Calculated properties

crystal	space group	functional	frequency of the lowest Γ-point optical mode (negative values denote imaginary frequencies) [1/cm]
Ga$_4$NP$_2$As	Pmm2	hybrid DFT (HSE06)	79.06